First-principles data

Within r2SCAN+rVV10 with HSE06 band edges, AlP(100) on a hexagonal CuAlO₂(101̄0) substrate, coincidence cell 2 is found to have a valence offset (film less substrate) of 0.282 eV and a conduction offset (film less substrate) of -0.956 eV.
a BaS(100)/RbN₃(001) junction was studied in r2SCAN+rVV10, where its work of separation equals 0.410 J/m², its shortest distance across equals 2.91 Å and its interface dipole equals 0.0991 eV.
Within r2SCAN, Sr2SiB2O7 (P-421m) is found to have a strain at the best match to Si(001) that keeps its symmetry of 6.3 %, a strain at the best simple match to Si(001) that keeps its symmetry of 6.3 % and a strain at the best simple match to Si(001) of 6.3 %.
Pt3Y on amorphous HfSiO4 was studied in r2SCAN (remark: a learned potential made the glass), where its work function of the parted electrode equals 3.39 eV and its unrelaxed work of separation equals 1.61 J/m².
Within r2SCAN, NbN (niobium mononitride) (I4₁md) is found to have a density of 8.17 g/cm³ and a cohesive energy of 6.91 eV/atom. As measured, NbN (NaCl type, Fm-3m) has a cohesive energy of 7.49 eV per atom. As measured, NbN (cubic, Fm-3m) has a density of 8.47 g/cm³ (298 K).
the InGaAs (In fraction 0.5625)/In₀.₄₃₇₅Al₀.₄₃₇₅Ga₀.₁₂₅As₀.₃₁₂₅P₀.₆₈₇₅ heterojunction grown on InP(001) was studied in HSE06+SOC, where its hole barrier from the first layer into the second equals 0.375 eV and its theoretical first layer's gap equals 0.601 eV.
WC-type vanadium mononitride was studied in r2SCAN, where its magnetic moment equals 0.00 μB per atom.
Sc₆Ga₂C (Fm3̄m) was studied in r2SCAN, where its density equals 4.01 g/cm³, its energy above competing phases equals 33 meV/atom, its cohesive energy equals 4.75 eV/atom and its states at Fermi level equals 0.67 per eV per atom.
Within HSE06 with r2SCAN's spin-orbit shift, ZrSSe/SiH bilayer (remark: unreliable, as it has next to no gap) is found to have a theoretical lower sheet's gap of 2.91 eV and a theoretical upper sheet's gap of 1.38 eV.
a ZrH₂(101)/BeO₂H₂(011) junction was studied in r2SCAN+rVV10 (remark: this method failed a lab check: work of separation), where its work of separation equals 0.609 J/m².
the SrGeO₃/CaZrO₃ heterojunction grown on SrTiO₃(001) was studied in a dielectric-dependent hybrid+SOC, where its hole barrier from the first layer into the second equals 0.330 eV, its theoretical first layer's gap equals 2.21 eV and its theoretical second layer's gap equals 6.23 eV.
1L WSe₂ contacted by Sc(0001) was studied in r2SCAN+rVV10 (remark: the sheet didn't stay whole), where its unrelaxed work of separation equals 2.00 J/m², its spacing equals 2.00 Å, its work function of the contact equals 3.69 eV and its change of vacuum level on adding the sheet equals 0.316 eV.
Within r2SCAN+rVV10, F-43m InAs(100) on Pna21 BiInO3(110), fit 2 is found to have a work of separation of 1.11 J/m², a shortest distance across of 2.11 Å and an interface dipole of 0.490 eV.
Within a dielectric-dependent hybrid+SOC, the PbGeO₃/PbTiO₃ heterojunction grown on CaTiO₃(001) is found to have a hole barrier from the first layer into the second of -0.476 eV, a theoretical first layer's gap of 0.847 eV and a theoretical second layer's gap of 2.16 eV.
SiC(110) (F4̄3m) on a CuCl(110) substrate was studied in r2SCAN+rVV10 with HSE06 band edges, where its valence offset (film less substrate) equals -0.800 eV and its conduction offset (film less substrate) equals -0.940 eV.
Within r2SCAN, Fe₅Co₄Al (P4/mmm) is found to have a largest atomic moment of 3.08 μB, a magnetisation of 2.12 T, a size of the spin polarisation at Fermi level of 27 % and a lead of parallel spins over the best other order of 40 meV per magnetic atom.
Within r2SCAN, MgHf₂Os (Fm3̄m) is found to have a volume of 18.5 Å³ per atom.
P63/mmc Ti2AlN(0001) on P42/mnm SnO2(100) was studied in r2SCAN+rVV10, where its shortest distance across equals 1.92 Å and its interface dipole equals -1.04 eV.
Within r2SCAN, InAlTeO6 (P321) (partner: Ag(001)) is found to have a work of adhesion to Ag(001) by r2SCAN of 1.16 J/m², a wetting ratio with Ag(001) by r2SCAN of 0.58 and an energy of the interface with Ag(001) by r2SCAN of 1.72 J/m².
an Er(101̄0)/hexagonal BN(0001) stack was studied in r2SCAN+rVV10 with HSE06 band edges (remark: this method failed a lab check: a barrier's change between two metals on one substrate; 4f levels left out), where its electron barrier equals 1.35 eV and its hole barrier equals 4.17 eV.
Within r2SCAN, Ca2Pt5Be4 (Fmmm) is found to have a shear modulus of 62 GPa and a Young's modulus of 159 GPa.
a TiN(100)/YAlO₃(001) junction was studied in r2SCAN+rVV10 (remark: this method failed a lab check: work of separation), where its work of separation equals 1.45 J/m².
Within r2SCAN+rVV10, the BeO(112̄0) (wurtzite type)–Rh(001) interface (remark: this method failed a lab check: a work of adhesion's change between two substrates) is found to have a work of separation of 1.03 J/m², a work of adhesion (at most twice the metal's surface energy) of 1.03 J/m² and a contact angle of 132 degrees.
Within r2SCAN+rVV10 with HSE06 band edges, CaHI(001) on a Ba₃In₂O₆(001) substrate is found to have a valence offset (film less substrate) of -1.62 eV and a conduction offset (film less substrate) of 0.179 eV.